First-principles data

| Formula | Space group | System | Method | Remark | Result |
|---|---|---|---|---|---|
| 2H-AlN | - | barium atom occupying an aluminum lattice site (Ba_Al), charge -1, no free-carrier scattering, 1e20 defects/cm³ | HSE06 (partly with r2SCAN force constants) + T-matrix and Boltzmann transport | the same calculation in r2SCAN missed its lab check on dopants that give free carriers; the defect's scattering is probably a little low; from a small supercell, whose images affect the defect strongly | mean defect-induced phonon scattering rate at 2 THz 27 ns⁻¹; mean defect-induced phonon scattering rate at 3 THz 350 ns⁻¹; mean defect-induced phonon scattering rate at 4 THz 130 ns⁻¹; mean defect-induced phonon scattering rate at 6 THz 83 ns⁻¹; mean defect-induced phonon scattering rate at 8 THz 130 ns⁻¹; mean defect-induced phonon scattering rate at 12 THz 140 ns⁻¹ |
| atomic H on unsupported 1L WSe2 | - | coverage 0.66 per nm² | r2SCAN+rVV10 | not checked against measurements | ΔE_ads (negative means binding) -0.93 eV; ΔE_ads relative to ½ H2(g) 1.40 eV |
| [Al(HO2)(OH)(H2O)4]+ in aqueous media | - | octahedral, singlet, ligand bound by 1 O, protonated at O; ligand, in any protonation state: peroxide | B3LYP-D4/C-PCM with no outer waters | - | harmonic wavenumber of the highest-frequency mode 3851 cm⁻¹ |
| orthorhombic HfZrO4 | Cmmm, orthorhombic | zinc interstitial (Zn_i) | DD-RSH-CAM | a lower state may be missing; a further charge may be stable; this method missed its lab check | max. stable charge state q 2 e; lowest stable charge state 0.00 e |
| 3-atom In cluster on the Cu(100) surface | - | lowest form found, unreacted with the surface | r2SCAN+rVV10 | this method missed its lab check | binding energy per atom relative to isolated adatoms (positive = bound) 0.02 eV; energy cost of splitting off one atom as an isolated adatom 0.03 eV; per-atom atomization energy of the supported cluster, to free atoms and the bare surface 3.15 eV |
| cubic Mo3Al | Pm-3n, cubic | N substituting for Al in an off-center position | r2SCAN | not checked against measurements | relative formation energy of N (most stable site = 0) under extreme Mo-rich conditions, at which a native defect forms at no energy cost 0.49 eV; relative formation energy of N (most stable site = 0) under extreme Al-rich conditions, at which a native defect forms at no energy cost 2.56 eV; relative formation energy of N (most stable site = 0) at chemical potentials midway between the two limits 1.53 eV |
| zinc-blende-type Al0.67Sc0.33N alloyed with In at a cation fraction of 8.33% | - | stress-free, one quasi-random Al28Sc16In4N48 cell | r2SCAN+rVV10 | - | average effective coordination number of N 3.8; mean bond length around N 1.967 angstrom |
| pristine (-111) facet of m-HfO2 | - | one impact of a neutral 5 eV O atom, incident along the normal, aimed at a point 0.1 Å from the highest Hf atom, on a line that passes 1.69 Å from O at the top and 0.10 Å from Hf 0.9 Å below the top, slab at 0 K, depths below the host's highest atom, negative above it | r2SCAN molecular dynamics | one trajectory, not a mean | distance from the impinging particle to its closest neighbor after 55 fs of simulation time 1.41 angstrom; distance from the impinging particle to its closest neighbor after 66.8 fs of simulation time 1.70 angstrom; distance from the impinging particle to its closest neighbor after 80 fs of simulation time 2.37 angstrom; distance from the impinging particle to its closest neighbor after 93 fs of simulation time 3.30 angstrom |
| additional Cl atom in a-Ru50Ta50 | - | in one cell, at the highest saddle of the easiest endless path, with nearby atoms Ru 2.32, Ta 2.39, Ru 2.49, Ru 2.50, Ta 2.60, Ta 2.61 Å away, without zero-point energy | r2SCAN | not checked against measurements; for H in metallic glasses such barriers are mostly above the measured ones; a learned potential made the glass | activation energy of permeability (per atom, from Cl2 gas) 2.89 eV; E_a,diff 2.14 eV |
| H-saturated Si(100)-2×1 (two H per dimer, one on each Si) | - | reaction Si-H* + GaEt3 → Si-GaEt2* + C2H6 (ligand exchange on a hydrogen-ended surface), 1.18 nm² cell | r2SCAN+rVV10 | - | outward dipole change Δμ per cell (TS − initial surface) 0.25 e Å; Hirshfeld (stockholder) charge of the reacting Si atom in the transition structure 0.01 e; Hirshfeld (stockholder) charge of the reacting H atom in the transition structure -0.01 e; Hirshfeld (stockholder) charge of the reacting Ga atom in the transition structure 0.34 e; Hirshfeld (stockholder) charge of the reacting C atom in the transition structure -0.13 e; post-step minus pre-step surface dipole moment per cell (outward positive, any released gas excluded) 0.20 e Å |
| Si₂Ge≡Si• defect at a HfO2/SiO2 dielectric on Si0.75Ge0.25(001) pseudomorphic to Si | - | 0.4 Å into the Si0.75Ge0.25 from interface 1, the upper (001) face of Si0.75Ge0.25 against SiO2, total charge 0, reaction: Si• + H2O → Si-OH + H | r2SCAN | one path at one site in one model; the released atom ends up bonded, not free; an end point may not be fully relaxed; the start differs between HSE06 and r2SCAN; only H's modes are counted; not checked against measurements | zero-point energy correction to the forward activation energy, with hydrogen -0.239 eV; zero-point energy contribution to the forward reaction barrier for deuterium -0.169 eV; zero-point energy correction to the reverse barrier for hydrogen -0.109 eV; zero-point vibrational energy correction to the reverse activation barrier, deuterium isotope -0.077 eV; zero-point energy of the products minus that of the reactants, with hydrogen -0.130 eV; zero-point vibrational energy (ZPVE) correction to the energy of reaction, deuterium case -0.092 eV |
| A15 Mo3Pt | Pm-3n, cubic | r2SCAN structure | r2SCAN + SOC + Boltzmann transport with a constant relaxation time | the same calculation in r2SCAN missed its lab check on Hall coefficients for a constant mean free path; the lattice has imaginary phonons at 295 K in one or more functionals | weak-field ordinary Hall coefficient at 295 K -1.36 ×10⁻¹⁰ m³/C |
| gaseous Cu(acac) | - | name: (acetylacetonato)copper | ωB97M-V//ωB97X-D3(BJ) | not checked against measurements | adiabatic electron affinity E_ea 0.30 eV; vertical detachment energy (VDE) of the anion 0.70 eV |
| gas-phase reaction WOF4(NH3) → WOF4 + NH3 | - | - | a collision-limit estimate on ωB97M-V//PBE0-D3(BJ) | not checked against measurements | maximum possible log10 k∞ at 200 °C, k∞ in s⁻¹ 6.0; maximum possible log10 k∞ at 300 °C, k∞ in s⁻¹ 8.0; maximum possible log10 k∞ at 400 °C, k∞ in s⁻¹ 9.3 |
| low-density a-InGaZnO4 (ρ = 4.75 g/cm³) | - | O atom (bonded to 1 In and 2 Zn; 3.28 Å from the defect) at interstitial H (charge +1; as a hydroxyl; nearest metals In at 2.6 Å, In at 2.6 Å, In at 3.0 Å, Ga at 3.0 Å and Zn at 3.3 Å) | r2SCAN | such values missed their lab check; a learned potential made the glass | electric quadrupole coupling constant C_Q of the O-17 nucleus 4.69 MHz; quadrupolar asymmetry parameter η_Q 0.83 |
| F-adsorbed InP(110) (θ = 5.4 F/nm², initially adsorbate-free surface) | - | reaction 1/2 F2(g) → F(surface), 1.47 nm² cell | RPBE//r2SCAN+rVV10 | r2SCAN+rVV10 missed its lab check on metals; a rebuilt layer, which a real surface needn't reach | average reaction energy from zero to this coverage -3.01 eV; average ΔE of reaction over the coverage range from 4.1 per nm² to the present coverage -2.95 eV |
| amorphous indium-zinc oxide (1:3 In:Zn) | - | Zn atom (bonded to 4 O at 1.95 to 2.11 Å), defect-free, quenched sample 1 | r2SCAN | such values missed their lab check; a learned potential made the glass | QCC C_Q for Zn-67 16.6 MHz; quadrupolar asymmetry parameter η_Q 0.36 |
| the reaction NiO(acac)* → NiO* + acac* on Ni(111) | - | acac: acetylacetonate | r2SCAN+rVV10//rev-vdW-DF2 | this method puts whole depositions too far uphill | reaction energy with each species adsorbed separately 0.57 eV |
| HCHO* → HCO* + H* on Ir(111) precovered with 13.6 F/nm² | - | 1.03 nm² cell | r2SCAN+rVV10//rev-vdW-DF2 | the same calculation in rev-vdW-DF2 missed its lab check on clean surfaces' barriers | transition-state energy relative to the adsorbed reactant 0.57 eV; reverse barrier height, E_b,rev, from products at infinite separation on the surface 0.95 eV |
| Cl_O in amorphous In-Ga-Zn-O (In:Ga:Zn = 1:1:2) | - | at an O site originally bonded to Zn at 1.97 Å, Zn at 2.07 Å, In at 2.13 Å, In at 2.29 Å, Fermi level at the conduction band minimum, against ½Cl2 and ½O2 | HSE06 | a learned potential made the glass; not checked against measurements; one site in one model; includes a lasting rearrangement of the glass | formation energy at charge -1 4.24 eV |
| amorphous multicomponent oxide with In, Ga and Zn cations in a mole ratio of 2:1:3 | - | O atom (bonded to 2 In and 2 Ga; 3.72 Å from the defect) at an O vacancy (charge +2; the missing O was bonded to 2 In, 1 Ga and 1 Zn; nearest metals In at 2.2 Å, Ga at 2.3 Å, In at 2.3 Å, Zn at 2.9 Å and Zn at 3.4 Å) | r2SCAN | not checked against measurements; a learned potential made the glass; includes a lasting rearrangement of the glass; without the cell's charged background, about 0.2 eV higher per unit of positive charge; with the core hole its sign may differ | initial-state ΔBE(O 1s) vs. the O mean in the defect-free film -0.21 eV; O 1s binding energy shift in the initial-state approximation, relative to the same atom without the defect 0.00 eV |
| L12 Al3Li | - | - | r2SCAN + Boltzmann transport | this method missed its lab check | electron mean free path λ at 295 K, from the ρλ product and the phonon-limited resistivity 17.8 nm; electronic mean free path at 295 K, weighted by contribution to the current 19.0 nm |
| Na–Ba pair (neutral atoms, isolated) | - | lowest electronic state found, classical scattering by the repulsive part of the potential, Ba striking Na at rest, by laboratory energy | scalar-relativistic r2SCAN | not checked against measurements | nuclear stopping cross-section S_n(E) at E = 697 eV 681 eV Å²; nuclear stopping cross-section S_n(E) at E = 2092 eV 1160 eV Å²; nuclear stopping cross-section S_n(E) at E = 6973 eV 1940 eV Å²; nuclear stopping cross-section S_n(E) at E = 20920 eV 2720 eV Å² |
| gas-phase dissociative electron attachment e⁻ + GaMeBr2 → GaMeBr + Br⁻ | - | - | ωB97M-V//ωB97X-D3(BJ) | not checked against measurements | thermochemical threshold at 0 K 0.46 eV |
| zinc-blende InAs | F-43m, cubic | germanium atom occupying an arsenic lattice site (Ge_As) | DD-RSH-CAM | - | shortest Ge–In separation, defect charge 0 2.58 angstrom; off-center distance of the Ge dopant, charge state 0 0.01 angstrom |
| gas-phase reaction C6H5NH2 + cyclo[NHSiH2NHSiH2] → C6H5NHSiH2NHSiH2NH2 | - | second reactant: a molecular model of a silazane ring of two Si; surface modeled: silicon nitride | ωB97X-D3(BJ) | - | internuclear distance R(H-N) of the ruptured bond in the reaction product 3.79 angstrom; Mayer bond order of the broken H-N bond in the product 0.00; length of the newly formed H–N bond in the product 1.01 angstrom; Mayer bond order of the product's new hydrogen–nitrogen bond 0.94; length of the newly formed Si–N bond in the product 1.74 angstrom; Mayer bond order of the product's new silicon–nitrogen bond 1.09 |
| otherwise H-covered 4H-SiC(000-1) with bilayer steps | - | reaction BH3(g) → BH2* + H* (dissociative adsorption; BH2 goes to the C atom and H to the Si atom) at an atom of a step's edge and a top atom bonded to it (bare Si and bare C), 2.62 nm² cell | transition-state theory on r2SCAN+rVV10 | this method missed its lab check on barriers | log10 of the surface reaction rate constant in s⁻¹, starting from the adsorbed state, at 1100 °C 12.3; log10 of the surface reaction rate constant in s⁻¹, starting from the adsorbed state, at 1350 °C 12.3; log10 of the surface reaction rate constant in s⁻¹, starting from the adsorbed state, at 1600 °C 12.3 |
| single Ni atom on unsupported pristine single-layer graphene at 2% equibiaxial tensile strain | - | - | r2SCAN+rVV10 | this method missed its lab check | −ΔE_ads at the most stable site, relative to the free atom 1.43 eV; transition-state energy for penetration relative to the free atom 5.44 eV; relative energy of the deepest site (zero: Ni atom in its bulk) 3.42 eV; formation energy of the pass-through transition state, referenced to bulk Ni 10.28 eV |
| gaseous CH2tBu | - | name: neopentyl radical | ωB97M-V without VV10//ωB97X-D3(BJ) | - | dipole moment 0.29 D |
| pristine Mo(110) | - | ordered monolayer of the phosphonic acid C10H6F17O3P (R-PO(OH)2 → RPO3H* + ½ H2, R = 1H,1H,2H,2H-perfluorodecyl) | optB88-vdW on rev-vdW-DF2 geometries | not checked against measurements; a small difference, which magnifies errors | energy change per molecule added on taking the packing density from 2.38 to 2.86 per nm² (negative if energy is released) -4.5 eV; energy change per molecule added on taking the packing density from 2.86 to 3.58 per nm² (negative if energy is released) -4.2 eV |
| EtOH adsorbed on hydroxylated anatase TiO2(001), with 4.7 terminal OH per nm² | - | coverage 0.78 per nm², intact | HSE06-D3//r2SCAN+rVV10 | not checked against measurements; the real surface's reconstruction is left out | ΔE_ads (negative means binding) -0.84 eV |
| bare C54-phase TiSi2(001) | - | C atom (bonded to 3 H and Si; one of 3 alike) of intact adsorbed SiHMe3, coverage 0.64 per nm² | r2SCAN ΔSCF on r2SCAN+rVV10 geometries | not checked against measurements; the thin slab distorts; the surface is metastable, as it has a lower form; at best metastable, as a reacted form is lower | initial-state part of the C 1s shift (relative to C bonded to 3 H and Si in gaseous SiHMe3, after adding the adsorbate-free surface's work function) 0.62 eV |